At the SevenNet-0+D3(BJ) (machine-learned potential) level, monoclinic Al2 As2 In1 P1 [Cm] shows an isotropic shear modulus μ (Hill approximation) of 28.44 GPa and a modulus of elasticity (Hill average) of 75.57 GPa.
At the MACE-MPA-0 (machine-learned potential) level, InGaAl2O6 [R3] shows an isotropic shear modulus μ (Hill approximation) of 94.74 GPa, a modulus of elasticity (Hill average) of 244.7 GPa, a c11 of 355.3 GPa, a c12 of 155.9 GPa, a c13 of 108.5 GPa and a c33 of 312.8 GPa.
According to MACE-MPA-0 (machine-learned potential), monoclinic Lu1 Nb1 O4 [P21] has an isotropic shear modulus μ (Hill approximation) of 79.91 GPa, a modulus of elasticity (Hill average) of 208.8 GPa, a highest Gamma-point phonon wavenumber of the calculated cell of 733.2 cm⁻¹, a νH of 0.306, a longitudinal wave speed cL in a polycrystal of 6.114 km/s and a transverse wave speed cT in a polycrystalline solid of 3.232 km/s.
At the SevenNet-l3i5 (machine-learned potential) level, rhombohedral Ga1 In3 Mg2 O8 [R-3m] shows an isotropic shear modulus μ (Hill approximation) of 58.06 GPa, a modulus of elasticity (Hill average) of 152.6 GPa, a highest Gamma-point phonon wavenumber of the calculated cell of 587.9 cm⁻¹, an excess enthalpy over a mechanical mixture of Fd-3m MgGa2O4 and Fd-3m MgIn2O4 of 24.10 meV atom⁻¹, a νH of 0.314 and a longitudinal wave speed cL in a polycrystal of 6.223 km/s.